Simulation summary

Ba<sub>2</sub>Zn<sub>2</sub>PBiO (No. 8) | DFT (r2SCAN) | calculated smallest direct gap: 0.478 eV